Calculated properties

Task: estimate the PW6B95-D3(BJ)//ωB97X-D3(BJ) result for NbF5 + N2H4 → Nb(NH2NH)F4 + HF (gas-phase protonolysis) (remark: the same calculation in ωB97M-V missed its lab check on activation energies; the saddle lies below the separated products).
Answer: enthalpic barrier at 298 K from infinitely separated reactants along the singlet reaction path 6.3 kJ mol⁻¹

Q: What does PBE0-D3(BJ)//ωB97X-D3(BJ) give for the gas-phase H-atom attack on Ni(dmap)2 that leaves Ni(CH3N(CH3)CH2CH(CH2)O)(dmap) and releases H2 (dmap: 1-dimethylamino-2-propoxide) (remark: the same calculation in ωB97M-V missed its lab check on activation energies; spin-contaminated)?
A: The activation enthalpy at 298 K relative to the separated reactants on the doublet surface is 25.0 kJ mol⁻¹.

Q: What does ωB97M(2)//PBE0-D3(BJ) give for the gas-phase reaction HfCp2Cl2 + HF → HfCp2FCl + HCl (remark: not checked against measurements; the barrier from the reactants' complex may be much higher)?
A: The HTS − ΣH(separated reactants) at 298 K, one step is 23.8 kJ mol⁻¹.

Q: What does PBE0-D3(BJ) give for the gas-phase reaction SiMe2(OMe)2 + H2O → SiMe2(OH)(OMe) + MeOH (remark: not checked against measurements; the barrier from the reactants' complex may be much higher)?
A: The HTS − ΣH(separated reactants) at 298 K, one step is 99.6 kJ mol⁻¹ and the single-step activation entropy from isolated reactants at T = 298 K, p = 1 bar is -167 J/(mol K).

Q: What does r²SCAN-D4//PBE0-D3(BJ) give for the gas-phase reaction IrHF5 → IrF4 + HF (remark: not checked against measurements; a lower saddle may have been missed)?
A: The single-step enthalpy barrier at 298 K is 89.7 kJ mol⁻¹.

Task: estimate the PBE0-D3(BJ) result for the gas-phase reaction SnMe3(NEtMe) → SnMe3(NHMe) + C2H4 (remark: not checked against measurements).
Answer: single-step enthalpy barrier at 298 K 242.2 kJ mol⁻¹ and one-step activation entropy at 298 K and 1 bar 8 J/(mol K)

Task: estimate the PBE0-D3(BJ)//ωB97X-D3(BJ) result for the gas-phase reaction Si(CH3)3(N(CH3)2) + Si(OH)(CH3)(OSiH3)2 → Si(CH3)(OSiH3)2(OSi(CH3)3) + HN(CH3)2 (second reactant: a molecular model of a silanol beside a methyl; surface modeled: a low-k organosilicate) (remark: not checked against measurements; part of the path wasn't followed, so the barrier may be higher).
Answer: enthalpic barrier at 298 K from infinitely separated reactants along the singlet reaction path 23.4 kJ mol⁻¹

Task: estimate the PBE0-D3(BJ) result for the gas-phase reaction SiEtF3 → SiHF3 + C2H4 (remark: not checked against measurements).
Answer: single-step enthalpy barrier at 298 K 349.3 kJ mol⁻¹ and one-step activation entropy at 298 K and 1 bar -12 J/(mol K)